{"compound": "hexagonal ordered NbSe1.2S0.8", "space_group": "P-6m2", "method": "PBE", "density [g/cm³]": 5.03, "energy above competing phases [meV/atom]": 17, "cohesive energy [eV/atom]": 5.13, "states at Fermi level [per eV per atom]": 0.98}